When Ag2NaInI4 (P2/m, #10) (lattice parameters set to K2NaInI4 values) is calculated with HSE06 hybrid DFT, the calculated smallest direct gap is 3.090 eV.
When K3NbSeTe3 (R3m) is calculated with AM05, the calculated smallest direct gap is 1.060 eV.
We ran HSE06 hybrid DFT on ScRhZn4 (F-43m, #216) (uniaxial strain ε = -1.2% along [001]) and found that its calculated smallest direct gap is 0.877 eV.
When Sc2PbSnO6 (R-3, #148) is calculated with TM, the calculated smallest direct gap is 3.380 eV.